Calculated properties

[r²SCAN] MgRh₄ (I4/m), (121) surface plane, top layer MgRh₄, then MgRh₄: mean in-plane tensile surface stress = 2.5 N/m
[r²SCAN] DyCd₃ (Cmcm), (001) surface plane, top layer DyCd₃, then DyCd₃: vacuum work function = 3.84 eV
[r²SCAN with HSE06 band edges] RbZn(HSeO₃)₂Cl (P2/c), F atom occupying an O lattice site, Wyckoff position 4g (0.03, 0.22, 0.93): N_unpaired (q = +1) = 0.00, N_unpaired (q = 0) = 1, N_unpaired (q = -1) = 0.00
[r²SCAN] zinc tin phosphide (P4̄m2), (100) surface plane, top layer SnP, then ZnP and, on the other side, top layer ZnP, then SnP: avg. surface energy γs = 0.98 J/m², mean tensile surface stress averaged over in-plane directions = 0.6 N/m
[r²SCAN] MoBe₁₂ (I4/mmm), (101) surface plane, top layer Be, then 4 Be: vacuum work function = 4.78 eV
[r²SCAN+rVV10 with HSE06 band edges] CsTmZnTe₃ (Cmcm), vanadium atom occupying a Zn lattice site: N_unpaired (q = +1) = 2, N_unpaired (q = 0) = 3, N_unpaired (q = -1) = 4
[r²SCAN] LaAgAs₂ (Pbcm), (100) surface plane, top layer LaAs, then Ag: mean in-plane tensile surface stress = 0.3 N/m
[r²SCAN] beta-gadolinium molybdate (P4̄2₁m), (101) surface plane, top layer O, then O and O: specific surface energy = 0.51 J/m²
[r²SCAN] ZnWO4 (P2/c), (110) surface, ending in O over O, from the bulk band edges: ionization energy = 8.75 eV
[DD-RSH-CAM] CaAg₂O₄ (I4₁/a), La atom occupying a Ca lattice site (remark: further charges may be stable): (+/0) donor level above the valence band = 2.54 eV, (+/0) donor level below the conduction band = 0.43 eV
[r²SCAN with HSE06 band edges] lithium scandate (I4₁/amd), Mg atom occupying a Sc lattice site (remark: further charges may be stable): zero-phonon transition energy for electron capture by the q = 0 defect = 4.85 eV, reorganization energy for electron capture by the q = 0 defect = 1.22 eV, mean phonon energy Eph for capture of an electron by the 0 charge state = 66 meV, lower limit on the Huang–Rhys factor for electron capture by a center of charge 0 = 18.6, configuration-coordinate crossing-point barrier for electron capture by the 0 charge state = 2.71 eV, emission maximum assuming radiative electron capture by a center of charge 0 = 3.63 eV
[r²SCAN] α-zinc phosphate, (112̄) surface plane, top layer Zn, then ZnO₂, from the bulk band edges: ionization energy = 7.72 eV